Simulation summary

Li$_{3}$YSc$_{2}$S$_{3}$Te$_{3}$ (space group P31m), under biaxial strain of +1.6% in the (10$\bar{1}$0) plane
functional: HISS
calculated smallest direct gap: 2.806 eV
strain energy: 3.473 meV atom⁻¹
average in-plane stress (tensile positive): 1.387 GPa

ordered Sn$_{0.5}$Ge$_{0.5}$C$_{3}$ (space group P3m1)
functional: MS1
density of states within about 0.2 eV of the Fermi energy: 0.148 states/eV per atom

Sr$_{4}$MgTe$_{5}$ (space group R$\bar{3}$m)
functional: HSE06 hybrid DFT
calculated smallest direct gap: 2.918 eV
orientationally averaged effective hole mass (harmonic average): 0.408 m₀

CaCu$_{2}$O$_{3}$ (space group Pmmn)
functional: optB88-vdW
cell volume per atom: 12 Å³ per atom

Hf$_{2}$TiZr$_{6}$Ag$_{3}$ (space group Cmmm), (001) in-plane biaxial strain of +3%, no out-of-plane cell relaxation
functional: SevenNet-l3i5 (machine-learned potential)
lowest optical-branch frequency at the BZ center (negative for an imaginary mode): 59.48 cm⁻¹

CsSnGaF6 (space group P1), -2.4% uniaxial strain along [001]
functional: PET-MAD-S 1.6+D3(BJ) (machine-learned potential)
cell volume per atom: 17 Å³ per atom

VWRhPd (space group Pmmm)
functional: GGA-PBEsol
ρ: 13.19 g/cc
mean NN distance: 2.676 Å
lattice parameter a: 3.747 Å
lattice parameter b: 3.823 Å
c-axis lattice parameter: 3.904 Å
average of the 12 shortest interatomic distances from the Pd site: 2.705 Å

TmBi2O4Br (space group P4/mmm), -1.5% biaxial strain in the (001) plane
functional: PBEsol+U
remark: doubtful: the run may have ended in a false, metastable or unconverged electronic or spin state
total magnetic moment per atom: 0.2 Bohr magnetons per atom

AgLaCu (space group P4/nmm)
functional: GGA-PBEsol
remark: without LO-TO splitting
highest optical phonon frequency at Γ: 151 cm⁻¹

ZrNbN$_{2}$ (space group Pmmn)
functional: PET-MAD-S 1.6 (machine-learned potential)
lowest optical-branch frequency at the BZ center (negative for an imaginary mode): -199.5 cm⁻¹

AlNb4 (space group C2/m)
functional: GGA-PBEsol
remark: without LO-TO splitting
highest optical phonon frequency at Γ: 280 cm⁻¹

ordered Cd$_{0.5}$Hg$_{0.5}$O (space group P6$_{3}$/mmc)
functional: PBEsol+U
lowest optical-branch frequency at the BZ center (negative for an imaginary mode): 10.53 cm⁻¹